| Compound | Space group | Case | Theory | Remark | Result |
|---|---|---|---|---|---|
| Y2CuIn | Fm-3m | - | DFT (PBEsol) | doubtful: two programs disagree under PBEsol | mode-averaged Grüneisen parameter at T = 300 K 1.881 |
| Rb4PdPtH4 | Cmmm | - | PET-MAD-S 1.6 (machine-learned potential) | without LO-TO splitting | maximum zone-center phonon frequency (no LO-TO splitting) 1940 cm-1 |
| rhombohedral LuSc<sub>2</sub>Ga<sub>2</sub>N<sub>5</sub> (lutetium scandium gallium nitride) | R-3m, no. 166 | - | DFT (PBEsol) | - | elastic stiffness coefficient c<sub>13</sub> 102.4 GPa; elastic stiffness coefficient c<sub>33</sub> 409.4 GPa; elastic stiffness coefficient c<sub>44</sub> 83.72 GPa; Hill-averaged Poisson ratio 0.299; aggregate compressional wave velocity V<sub>P</sub> 6.842 km s⁻¹; polycrystalline transverse sound velocity 3.663 km s⁻¹ |
| Mg2EuAs2 | P-3m1, #164 | -0.5% biaxial strain in the (0001) plane | DFT (PBEsol) | without LO-TO splitting | maximum zone-center phonon frequency (no LO-TO splitting) 277 cm-1 |
| tetragonal CaZn<sub>4</sub>Se<sub>5</sub> (calcium zinc selenide) | I-4m2, no. 119 | - | PET-MAD-S 1.6 (machine-learned potential) | - | min. optical phonon freq. at Γ (imag. as negative) 27.45 cm-1 |
| tetragonal Ga<sub>2</sub>Se<sub>2</sub>Te | I4<sub>1</sub>md, no. 109 | (100) in-plane biaxial strain of +1.5% | DFT (LDA) | - | elastic strain energy 2.191 meV per atom; average of the two in-plane principal stresses (tension taken as positive) 0.835 GPa |
| BaMgZrSe4 | P4/nbm | +1.6% biaxial strain in the (001) plane | DFT (r2SCAN) | - | static ε<sub>r</sub> 8.0 |
| tetragonal YNi<sub>2</sub>GeAs | I4mm, no. 107 | - | hybrid DFT (HSE06) | - | calculated bandgap energy 0.00 eV |